Relaxed structures from a DFT study of Ba on B's site in Al7BN8 (Cm)

They can include metastable forms and reference structures, such as a clean host or a free molecule. Learned potentials proposed many of the starting structures, and made any amorphous part.

A periodic cell (Al105B14BaN120, charge +3, atomic moments summing to 1.3 μB), relaxed in r2SCAN with forces of up to 0.50 eV/Å left:
240
Lattice="9.7746 -9.1373 5.2844 -9.7746 -9.1373 -5.2844 4.8652 -9.1373 -10.5552" pbc="T T T"
N -2.113 -20.168 -13.392
N -1.669 -16.471 -13.274
Al 0.055 -22.903 -13.135
Al -4.885 -16.738 -13.144
Al 0.052 -13.664 -13.145
N -0.936 -20.067 -12.916
N 0.748 -18.17 -12.291
N -4.228 -15.238 -12.276
N 0.864 -15.161 -12.292
Al -2.388 -15.098 -12.305
N 0.998 -21.514 -12.185
Ba -2.056 -18.199 -11.462
N 3.005 -15.181 -10.664
N -1.896 -12.127 -10.715
N 3.029 -21.46 -10.642
Al -4.938 -15.23 -10.591
Al 0.141 -15.22 -10.552
Al 0 -12.157 -10.576
N 3.125 -24.407 -10.516
Al 0.102 -21.336 -10.525
Al 0.888 -18.258 -10.501
N 2.968 -18.267 -10.516
N -1.769 -15.238 -10.521
N 3.096 -12.185 -10.545
N -4.229 -13.768 -9.65
Al -2.346 -13.609 -9.701
Al 2.469 -10.697 -9.652
N 5.42 -10.645 -9.663
N 5.499 -25.927 -9.62
Al 2.473 -22.973 -9.567
N 5.516 -22.846 -9.63
Al 2.606 -19.901 -9.595
N 0.678 -19.822 -9.633
N 5.412 -19.824 -9.644
N -4.291 -16.742 -9.603
N 0.674 -16.723 -9.597
Al 2.601 -16.652 -9.56
N 5.43 -16.725 -9.634
N 0.574 -13.67 -9.647
Al 2.459 -13.654 -9.647
N 5.499 -13.708 -9.624
N 0.599 -10.679 -9.649
Al -2.653 -16.066 -9.16
Al 4.957 -22.859 -7.857
Al 9.811 -19.801 -7.864
Al 9.812 -16.765 -7.859
Al -4.81 -13.684 -7.874
Al 0.072 -13.72 -7.861
Al 4.89 -13.72 -7.872
Al -4.802 -10.663 -7.869
Al 4.873 -10.698 -7.868
Al 0.076 -10.64 -7.873
N 3.038 -22.98 -7.774
N 7.913 -22.608 -7.791
N 7.89 -19.898 -7.826
Al 0.109 -19.801 -7.848
Al 4.955 -19.795 -7.831
N 3.049 -19.696 -7.778
Al 4.959 -16.766 -7.827
Al 0.096 -16.739 -7.832
N 7.892 -16.65 -7.814
N -1.856 -13.856 -7.825
N 7.922 -13.939 -7.79
N 2.994 -13.593 -7.809
N -6.721 -10.776 -7.814
N 2.967 -10.843 -7.805
N -1.84 -10.537 -7.827
N 2.981 -7.444 -7.795
N 3.051 -16.867 -7.75
N -1.81 -16.616 -7.667
N 0.661 -21.321 -6.989
Al 2.504 -21.339 -6.956
N 5.699 -21.322 -7.017
B 7.339 -21.283 -7.042
N 10.417 -21.296 -7.006
N 0.831 -18.273 -7.011
B 2.456 -18.265 -6.964
N 5.533 -18.281 -6.988
Al 7.367 -18.281 -6.984
N 10.577 -18.283 -7.025
B 7.337 -15.288 -7.033
N 10.426 -15.271 -6.992
N -4.06 -15.242 -7.025
N 0.648 -15.221 -6.975
Al 2.486 -15.213 -6.952
N 5.695 -15.231 -7.015
B -7.297 -12.194 -7.034
N -4.215 -12.187 -7.016
Al -2.379 -12.18 -7.01
N 0.79 -12.188 -7.028
B 2.399 -12.166 -7.036
N 5.453 -12.222 -6.97
N 5.28 -9.154 -6.968
N -4.061 -9.124 -7.04
B -2.412 -9.087 -7.04
N 0.69 -9.133 -7.028
Al 2.544 -9.144 -6.981
B -2.424 -15.2 -6.868
Al 7.247 -12.455 -6.928
N -6.767 -12.213 -5.488
N -1.845 -9.059 -5.536
N 2.975 -18.275 -5.399
N 12.729 -18.281 -5.392
N 7.872 -15.275 -5.424
N -1.923 -15.203 -5.356
N 2.916 -12.174 -5.374
N 2.962 -6.103 -5.381
Al 5.021 -21.326 -5.257
Al 4.876 -18.279 -5.273
N 8.019 -18.274 -5.273
Al 9.893 -18.28 -5.266
Al 14.621 -18.262 -5.273
Al 9.769 -15.262 -5.278
Al -0.012 -15.23 -5.262
Al 5.003 -15.224 -5.258
Al -4.862 -12.163 -5.292
N -1.732 -12.204 -5.283
Al 0.134 -12.194 -5.271
Al 4.78 -12.193 -5.278
N -6.614 -9.138 -5.255
Al -4.723 -9.142 -5.264
Al 0.037 -9.111 -5.325
Al 0.122 -6.061 -5.273
N 3.149 -21.329 -5.242
Al 0.124 -18.274 -5.247
N 3.133 -15.208 -5.238
N 7.975 -12.204 -5.234
N 3.004 -9.135 -5.183
Al 4.823 -9.141 -5.201
Al -7.384 -10.675 -4.619
Al -2.267 -10.595 -4.572
N 0.614 -19.819 -4.358
Al 2.499 -19.832 -4.361
N 5.503 -19.778 -4.364
Al 7.383 -19.743 -4.371
N 5.493 -16.771 -4.37
Al 7.371 -16.807 -4.382
N 0.613 -16.725 -4.359
Al 2.496 -16.714 -4.366
N 10.375 -16.74 -4.362
Al 7.396 -13.816 -4.37
Al 2.461 -13.733 -4.356
N 5.519 -13.653 -4.356
N -4.135 -10.688 -4.435
N 0.551 -10.63 -4.377
Al -7.251 -7.6 -4.396
N -4.177 -7.586 -4.427
N 0.569 -7.611 -4.364
Al -2.32 -7.549 -4.436
N 0.617 -4.53 -4.364
Al 2.489 -4.54 -4.369
Al -2.398 -16.793 -4.349
Al 12.242 -16.751 -4.348
N 10.357 -13.75 -4.343
N -4.275 -13.668 -4.347
N 0.585 -13.735 -4.345
Al -2.394 -13.641 -4.331
N 5.453 -10.681 -4.319
Al 2.403 -10.637 -4.339
Al 2.429 -7.621 -4.345
Al 7.115 -11.295 -3.906
N -1.885 -10.409 -2.755
Al -4.699 -7.503 -2.668
N 7.926 -16.852 -2.562
Al 0.093 -16.77 -2.579
Al 9.848 -16.767 -2.587
Al 4.962 -16.735 -2.589
Al 0.104 -13.713 -2.562
Al 4.933 -13.713 -2.581
Al 9.844 -13.694 -2.56
Al -3.934 -10.727 -2.587
Al -0.015 -10.623 -2.617
Al 0.101 -7.532 -2.587
N -1.799 -7.297 -2.551
Al 0.078 -4.546 -2.591
N -1.827 -16.915 -2.528
N 3.047 -16.612 -2.533
N 3.026 -13.794 -2.535
N 7.916 -13.55 -2.529
Al 4.852 -10.619 -2.522
N 2.973 -10.512 -2.503
N 2.984 -7.728 -2.502
Al 4.861 -7.646 -2.525
N -1.833 -4.634 -2.535
N 3.058 -4.448 -2.548
N -1.813 -13.667 -2.446
N 7.974 -10.769 -2.421
Al -2.252 -8.9 -1.808
B -2.388 -6 -1.766
N 0.681 -18.272 -1.707
Al 2.525 -18.252 -1.72
Al -2.377 -15.347 -1.677
B 12.2 -15.255 -1.733
N 0.832 -15.235 -1.73
B 2.468 -15.228 -1.714
N 5.548 -15.212 -1.741
Al 7.381 -15.227 -1.721
N 10.58 -15.225 -1.737
Al 2.454 -12.17 -1.712
N 5.708 -12.16 -1.747
N 0.605 -12.144 -1.745
N 0.758 -9.109 -1.731
B 2.398 -9.126 -1.695
N 5.518 -9.134 -1.696
Al 7.364 -9.134 -1.664
Al 2.502 -6.056 -1.697
N 0.677 -6.042 -1.708
Al -2.389 -3.017 -1.714
N 0.836 -3.037 -1.743
B 7.345 -12.213 -1.598
B -2.443 -12.709 -1.44
N 2.996 -15.215 -0.189
N 7.859 -12.185 -0.101
N 2.941 -9.131 -0.123
Al 0.145 -15.253 0.031
Al 4.894 -15.236 -0.02
N 8.034 -15.174 -0.014
Al 0.055 -12.232 -0.001
N 3.106 -12.168 0.008
Al 4.985 -12.175 0.026
Al 9.773 -12.175 0.013
Al 0.091 -9.131 0.024
Al 4.855 -9.134 0.026
N 8.018 -9.136 0.043
Al 0.021 -6.052 0
N 3.135 -6.091 0.028
Al 5.008 -6.086 0.039
Al 0.092 -3.058 -0.001
Al 2.529 -13.687 0.903
N 5.483 -13.726 0.909
Al 7.369 -13.733 0.924
Al 2.461 -10.684 0.905
N 5.49 -10.633 0.915
Al 7.373 -10.619 0.934
Al 2.467 -7.579 0.908
N 5.495 -7.638 0.921
Al 2.507 -4.586 0.902
Al 9.86 -10.64 2.708
N 7.937 -10.523 2.764
B 7.35 -9.161 3.553

A periodic cell (Al105B14BaN120, atomic moments summing to 0.7 μB), relaxed in r2SCAN with forces of up to 0.10 eV/Å left:
240
Lattice="9.7746 -9.1373 5.2844 -9.7746 -9.1373 -5.2844 4.8652 -9.1373 -10.5552" pbc="T T T"
N -1.568 -20.403 -13.479
N -1.637 -16.263 -13.411
Al -5.021 -16.642 -13.175
Al 0.048 -22.885 -13.13
Al 0.034 -13.68 -13.125
Ba -2.42 -18.396 -12.433
N 0.868 -21.39 -12.258
N 0.492 -18.29 -12.279
N -4.25 -15.232 -12.278
N 0.856 -15.181 -12.261
Al -2.402 -15.059 -12.28
N 2.994 -21.341 -10.665
N 2.993 -15.212 -10.664
N -1.929 -12.175 -10.664
Al -4.922 -15.236 -10.558
Al -0.04 -12.185 -10.555
N 3.117 -24.369 -10.534
Al 0.12 -21.324 -10.527
Al 4.881 -21.334 -10.541
N 3.088 -18.276 -10.536
N -1.778 -15.245 -10.539
Al 0.113 -15.228 -10.526
Al 4.879 -15.222 -10.543
N 3.118 -12.183 -10.532
Al 4.87 -9.139 -10.524
Al 0.046 -18.273 -10.414
N -1.75 -18.27 -10.057
Al 2.421 -10.704 -9.669
N 5.498 -25.909 -9.606
Al 2.474 -22.879 -9.637
N 5.497 -22.832 -9.622
N 0.654 -19.82 -9.605
Al 2.513 -19.789 -9.629
N 5.468 -19.821 -9.628
Al 2.512 -16.762 -9.628
N -4.307 -16.735 -9.634
N 0.658 -16.73 -9.605
N 5.471 -16.732 -9.628
N -4.286 -13.742 -9.648
Al -2.405 -13.733 -9.639
N 0.592 -13.675 -9.631
Al 2.472 -13.675 -9.639
N 5.502 -13.722 -9.624
N 0.564 -10.685 -9.645
N 5.512 -10.651 -9.604
Al -2.413 -16.675 -9.502
Al -4.821 -13.704 -7.869
Al 0.045 -13.728 -7.853
Al 4.933 -13.714 -7.854
Al 4.748 -10.762 -7.898
Al -4.814 -10.672 -7.866
N 3.015 -22.945 -7.8
Al 4.932 -22.836 -7.85
N 7.894 -22.573 -7.77
N 7.905 -19.892 -7.795
Al 0.06 -19.82 -7.839
Al 4.936 -19.781 -7.845
Al 9.82 -19.805 -7.847
N 3.028 -19.665 -7.786
N 3.031 -16.884 -7.786
Al 4.937 -16.771 -7.846
Al 9.823 -16.757 -7.847
Al 0.057 -16.73 -7.841
N 7.905 -16.666 -7.793
N 7.907 -14.002 -7.785
N -1.86 -13.828 -7.799
N 3.02 -13.6 -7.798
N 2.899 -10.873 -7.828
N -6.733 -10.784 -7.812
Al 0.08 -10.642 -7.848
N -1.844 -10.53 -7.795
N 2.895 -7.389 -7.832
N -1.867 -16.553 -7.696
N 0.646 -21.325 -6.973
Al 2.484 -21.31 -6.973
N 5.679 -21.306 -7.01
B 7.332 -21.284 -7.015
N 10.417 -21.311 -6.981
N 0.799 -18.275 -7.012
B 2.446 -18.275 -6.994
N 5.524 -18.275 -6.984
Al 7.358 -18.282 -6.968
N 10.581 -18.28 -7
B 7.334 -15.286 -7.016
N 10.421 -15.251 -6.982
N -4.086 -15.229 -7.004
B -2.433 -15.24 -6.958
N 0.648 -15.225 -6.974
Al 2.486 -15.24 -6.973
N 5.683 -15.242 -7.012
Al 7.379 -12.407 -6.997
B -7.307 -12.235 -7.039
N -4.224 -12.192 -7.02
Al -2.385 -12.184 -6.989
N 0.781 -12.205 -7.006
B 2.388 -12.199 -7.013
N 5.541 -12.169 -7.004
N -4.062 -9.137 -7.031
B -2.414 -9.136 -7.009
N 0.704 -9.136 -7.003
Al 2.59 -9.127 -6.972
N 4.892 -9.127 -7.018
N -6.771 -12.264 -5.533
N 2.967 -18.275 -5.399
N 12.74 -18.278 -5.361
N -1.92 -15.219 -5.356
N 7.847 -15.238 -5.385
N 2.955 -12.174 -5.404
N -1.859 -9.133 -5.43
N 2.949 -6.101 -5.4
N 3.128 -21.32 -5.251
Al 5.006 -21.319 -5.251
Al 4.869 -18.275 -5.269
Al 9.858 -18.277 -5.254
Al -0.019 -15.232 -5.261
N 3.13 -15.23 -5.251
Al 5.007 -15.23 -5.252
Al 9.739 -15.233 -5.272
Al -4.867 -12.192 -5.301
N -1.755 -12.207 -5.262
Al 0.105 -12.206 -5.254
Al 4.858 -12.171 -5.277
N 7.998 -12.158 -5.268
Al -4.721 -9.139 -5.27
Al 0.036 -9.135 -5.294
Al 0.1 -6.072 -5.253
Al 0.117 -18.276 -5.249
N 7.993 -18.276 -5.249
N -6.629 -9.146 -5.219
N 2.96 -9.137 -5.154
Al 4.797 -9.129 -5.161
Al -7.25 -10.772 -4.537
Al -7.256 -7.524 -4.49
Al 2.488 -19.828 -4.366
N 5.491 -19.772 -4.355
Al -2.396 -16.787 -4.352
N 5.492 -16.776 -4.356
Al 7.373 -16.787 -4.35
Al 2.489 -16.723 -4.365
N 10.338 -16.731 -4.363
Al 12.198 -16.709 -4.382
N 0.61 -13.737 -4.351
Al 2.486 -13.735 -4.378
N 5.492 -13.667 -4.367
Al 7.373 -13.679 -4.355
N -4.176 -10.688 -4.436
Al -2.319 -10.681 -4.409
N 5.472 -10.669 -4.358
N -4.196 -7.593 -4.418
Al -2.336 -7.593 -4.396
N 0.605 -4.539 -4.351
Al 2.481 -4.542 -4.382
N 0.605 -19.821 -4.348
Al 7.373 -19.765 -4.35
N 0.606 -16.732 -4.348
N -4.291 -13.683 -4.35
Al -2.402 -13.672 -4.35
N 10.363 -13.74 -4.347
N 0.548 -10.657 -4.339
Al 2.416 -10.657 -4.326
N 0.55 -7.618 -4.337
Al 2.416 -7.616 -4.325
Al 7.362 -10.731 -4.21
Al -4.633 -10.792 -2.663
Al 0.077 -16.769 -2.569
Al 9.854 -16.769 -2.565
Al 4.959 -16.741 -2.581
Al 0.076 -13.698 -2.578
Al 4.952 -13.709 -2.583
Al 9.819 -13.685 -2.567
Al 0.032 -10.672 -2.558
Al 4.93 -10.651 -2.562
Al 0.034 -7.606 -2.558
Al 4.931 -7.623 -2.559
Al -4.702 -7.506 -2.647
Al 0.07 -4.584 -2.579
N 3.032 -4.468 -2.553
N -1.843 -16.891 -2.507
N 7.929 -16.881 -2.513
N 3.042 -16.635 -2.528
N 3.034 -13.81 -2.55
N -1.834 -13.589 -2.513
N 7.912 -13.584 -2.517
N -1.888 -10.773 -2.516
N 3.019 -10.539 -2.506
N 3.018 -7.742 -2.505
N -1.883 -7.503 -2.512
N -1.84 -4.692 -2.512
N 7.909 -10.858 -2.411
N 0.667 -18.279 -1.687
Al 2.513 -18.276 -1.703
Al -2.379 -15.238 -1.704
N 0.817 -15.227 -1.738
B 2.467 -15.19 -1.741
N 5.547 -15.222 -1.731
Al 7.387 -15.231 -1.703
N 10.548 -15.207 -1.72
B 12.158 -15.215 -1.737
B -2.414 -12.243 -1.685
N 0.65 -12.183 -1.71
Al 2.491 -12.183 -1.699
N 5.687 -12.183 -1.721
B 7.338 -12.173 -1.672
Al -2.452 -9.135 -1.696
N 0.802 -9.139 -1.73
B 2.436 -9.14 -1.708
N 5.538 -9.138 -1.714
Al 7.383 -9.135 -1.684
N 0.651 -6.095 -1.709
Al 2.492 -6.098 -1.701
B -2.422 -6.048 -1.69
N 0.817 -3.054 -1.739
Al -2.384 -3.045 -1.704
N 2.992 -15.172 -0.236
N 7.851 -12.197 -0.074
N 2.974 -9.142 -0.121
Al 0.126 -15.225 0.018
Al 4.896 -15.229 -0.012
N 8.012 -15.21 0.026
N 3.126 -12.174 0.026
Al 5.002 -12.183 0.033
Al 9.752 -12.183 0.024
Al 0.11 -9.14 0.023
Al 4.877 -9.141 0.007
N 8.015 -9.14 0.045
N 3.131 -6.114 0.022
Al 5.007 -6.1 0.032
Al 0.124 -3.058 0.015
Al 2.515 -13.669 0.92
N 5.476 -13.736 0.937
Al 7.364 -13.744 0.936
Al 2.489 -10.686 0.919
N 5.494 -10.636 0.931
Al 7.376 -10.63 0.932
Al 2.49 -7.6 0.917
N 5.496 -7.646 0.932
Al 2.519 -4.623 0.909
Al 9.85 -10.649 2.714
N 7.93 -10.53 2.778
B 7.345 -9.142 3.566

A periodic cell (Al105B14BaN120, charge +1), relaxed in r2SCAN with forces of up to 0.13 eV/Å left:
240
Lattice="9.7746 -9.1373 5.2844 -9.7746 -9.1373 -5.2844 4.8652 -9.1373 -10.5552" pbc="T T T"
N -1.556 -20.441 -13.499
N -1.669 -16.319 -13.367
Al -5.008 -16.632 -13.172
Al 0.054 -22.895 -13.13
Al 0.037 -13.676 -13.121
Ba -2.396 -18.507 -12.456
N 0.868 -21.403 -12.252
N 0.491 -18.306 -12.283
N -4.255 -15.223 -12.27
N 0.843 -15.185 -12.258
Al -2.41 -15.062 -12.265
N 2.987 -21.341 -10.658
N 2.984 -15.212 -10.66
N -1.933 -12.172 -10.665
Al -4.926 -15.229 -10.551
N 3.116 -24.372 -10.525
Al 0.119 -21.328 -10.524
Al 4.876 -21.33 -10.538
N 3.083 -18.276 -10.532
N -1.781 -15.235 -10.529
Al 0.108 -15.223 -10.519
Al 4.874 -15.226 -10.54
Al -0.041 -12.184 -10.55
N 3.118 -12.18 -10.523
Al 4.868 -9.14 -10.525
Al 0.05 -18.27 -10.425
N -1.771 -18.258 -10.091
Al 2.421 -10.697 -9.669
N 5.494 -25.911 -9.602
Al 2.469 -22.883 -9.633
N 5.492 -22.83 -9.618
N 0.639 -19.814 -9.602
Al 2.507 -19.787 -9.624
N 5.466 -19.82 -9.623
Al 2.509 -16.764 -9.623
N -4.311 -16.726 -9.621
N 0.647 -16.733 -9.601
N 5.467 -16.734 -9.624
N -4.288 -13.737 -9.643
Al -2.408 -13.724 -9.63
N 0.59 -13.673 -9.624
Al 2.468 -13.671 -9.632
N 5.499 -13.726 -9.621
N 0.563 -10.685 -9.637
N 5.517 -10.652 -9.6
Al -2.421 -16.658 -9.499
Al -4.825 -13.704 -7.866
Al 4.932 -13.717 -7.851
Al 4.754 -10.763 -7.898
Al -4.818 -10.675 -7.863
N 3.012 -22.954 -7.795
Al 4.929 -22.83 -7.845
N 7.897 -22.588 -7.773
N 7.903 -19.897 -7.791
Al 0.061 -19.818 -7.829
Al 4.932 -19.78 -7.841
Al 9.82 -19.805 -7.842
N 3.022 -19.666 -7.782
N 3.026 -16.881 -7.781
Al 4.933 -16.772 -7.842
Al 9.823 -16.76 -7.842
Al 0.058 -16.727 -7.831
N 7.901 -16.668 -7.788
N 7.914 -14.012 -7.794
N -1.861 -13.829 -7.791
Al 0.046 -13.725 -7.847
N 3.021 -13.588 -7.789
N -6.737 -10.79 -7.808
N 2.904 -10.838 -7.814
Al 0.064 -10.643 -7.846
N -1.854 -10.529 -7.792
N 2.902 -7.413 -7.82
N -1.865 -16.561 -7.697
B -7.314 -12.236 -7.052
N 0.644 -21.326 -6.97
Al 2.482 -21.313 -6.97
N 5.681 -21.304 -7.005
B 7.326 -21.282 -7.004
N 10.415 -21.31 -6.974
N 0.798 -18.273 -7.005
B 2.439 -18.274 -6.985
N 5.52 -18.275 -6.979
Al 7.355 -18.286 -6.963
N 10.58 -18.282 -6.994
B 7.326 -15.301 -7
N 10.421 -15.256 -6.977
N -4.083 -15.226 -6.999
B -2.435 -15.234 -6.951
N 0.649 -15.222 -6.969
Al 2.486 -15.237 -6.967
N 5.684 -15.244 -7.005
Al 7.38 -12.433 -6.994
N -4.227 -12.194 -7.018
Al -2.39 -12.183 -6.986
N 0.786 -12.198 -7.002
B 2.392 -12.203 -6.993
N 5.544 -12.168 -7.002
N -4.07 -9.136 -7.028
B -2.428 -9.135 -7.005
N 0.669 -9.134 -6.994
Al 2.528 -9.122 -6.965
N 4.966 -9.112 -7
N -6.77 -12.28 -5.535
N 2.962 -18.274 -5.393
N 12.74 -18.279 -5.363
N -1.919 -15.221 -5.355
N 7.843 -15.24 -5.385
N 2.956 -12.174 -5.4
N -1.877 -9.129 -5.42
N 2.946 -6.102 -5.398
Al 4.863 -18.274 -5.265
Al -0.019 -15.231 -5.256
Al 9.739 -15.235 -5.269
Al -4.867 -12.201 -5.302
N -1.754 -12.209 -5.261
Al 4.859 -12.173 -5.272
N 7.996 -12.161 -5.27
Al -4.725 -9.143 -5.268
Al 0.013 -9.133 -5.283
N 3.124 -21.32 -5.248
Al 5.001 -21.317 -5.247
Al 0.114 -18.275 -5.242
N 7.99 -18.276 -5.243
Al 9.857 -18.277 -5.249
N 3.128 -15.229 -5.245
Al 5.002 -15.231 -5.246
Al 0.107 -12.204 -5.249
N -6.632 -9.154 -5.212
N 2.975 -9.136 -5.17
Al 0.096 -6.074 -5.248
Al 4.815 -9.122 -5.143
Al -7.251 -10.788 -4.559
Al -7.265 -7.536 -4.485
Al 2.484 -19.829 -4.364
N 5.485 -19.77 -4.353
N 5.486 -16.776 -4.351
Al 2.485 -16.721 -4.359
N 10.338 -16.732 -4.356
Al 12.199 -16.715 -4.381
Al 2.484 -13.736 -4.371
N 5.491 -13.667 -4.363
N -4.177 -10.694 -4.442
Al -2.322 -10.685 -4.408
N 5.471 -10.67 -4.35
N -4.219 -7.591 -4.407
Al -2.351 -7.587 -4.388
Al 2.475 -4.541 -4.383
N 0.603 -19.821 -4.345
Al 7.364 -19.764 -4.347
Al -2.398 -16.787 -4.345
Al 7.365 -16.788 -4.346
N 0.605 -16.73 -4.342
N -4.287 -13.686 -4.347
Al -2.399 -13.675 -4.345
N 0.61 -13.736 -4.346
Al 7.371 -13.682 -4.348
N 10.358 -13.741 -4.342
N 0.549 -10.651 -4.337
Al 2.418 -10.655 -4.325
N 0.55 -7.62 -4.333
Al 2.417 -7.617 -4.324
N 0.599 -4.54 -4.347
Al 7.356 -10.736 -4.212
Al -4.608 -10.813 -2.669
Al 0.075 -16.771 -2.564
Al 9.836 -16.766 -2.565
Al 4.956 -16.738 -2.577
Al 0.077 -13.698 -2.573
Al 4.95 -13.709 -2.579
Al 9.819 -13.686 -2.563
Al 0.031 -10.672 -2.554
Al 4.928 -10.653 -2.553
Al 0.032 -7.608 -2.553
Al -4.704 -7.519 -2.631
Al 0.065 -4.586 -2.575
N 3.026 -4.471 -2.555
N -1.843 -16.891 -2.502
N 7.918 -16.88 -2.51
N 3.038 -16.631 -2.518
N 3.032 -13.814 -2.54
N -1.832 -13.593 -2.506
N 7.91 -13.579 -2.51
N -1.894 -10.78 -2.513
N 3.017 -10.539 -2.506
N 3.016 -7.744 -2.504
Al 4.928 -7.619 -2.547
N -1.891 -7.5 -2.507
N -1.846 -4.693 -2.506
N 7.913 -10.843 -2.417
N 0.669 -18.28 -1.684
Al 2.513 -18.277 -1.701
Al -2.38 -15.241 -1.698
N 0.819 -15.229 -1.732
B 2.46 -15.198 -1.74
N 5.542 -15.22 -1.725
Al 7.379 -15.23 -1.701
N 10.548 -15.212 -1.717
B 12.16 -15.214 -1.722
B -2.41 -12.248 -1.68
N 0.647 -12.182 -1.706
Al 2.488 -12.183 -1.693
N 5.69 -12.184 -1.717
B 7.333 -12.181 -1.669
Al -2.445 -9.139 -1.693
N 0.798 -9.14 -1.726
B 2.433 -9.139 -1.705
N 5.534 -9.138 -1.707
Al 7.38 -9.132 -1.675
B -2.425 -6.053 -1.687
N 0.646 -6.096 -1.706
Al 2.487 -6.1 -1.699
N 0.817 -3.055 -1.738
Al -2.386 -3.044 -1.697
N 2.991 -15.176 -0.212
N 7.85 -12.194 -0.077
N 2.971 -9.143 -0.119
Al 0.124 -15.223 0.022
Al 4.893 -15.223 -0.009
N 8.005 -15.21 0.029
N 3.126 -12.172 0.03
Al 5.002 -12.181 0.038
Al 9.751 -12.182 0.027
Al 0.108 -9.141 0.027
Al 4.874 -9.142 0.014
N 3.132 -6.121 0.022
Al 5.008 -6.103 0.037
Al 0.123 -3.062 0.017
N 8.013 -9.139 0.05
Al 2.51 -13.663 0.924
N 5.477 -13.735 0.941
Al 7.363 -13.741 0.941
Al 2.486 -10.685 0.922
N 5.493 -10.636 0.937
Al 7.373 -10.629 0.938
Al 2.486 -7.602 0.919
N 5.494 -7.648 0.937
Al 2.518 -4.633 0.906
Al 9.847 -10.648 2.717
N 7.93 -10.533 2.781
B 7.344 -9.143 3.57
